First-principles data

We ran DFT-PBEsol on Mg6Zn3HgS2Te8 [Cm] and found that its calculated band gap is 0.54 eV.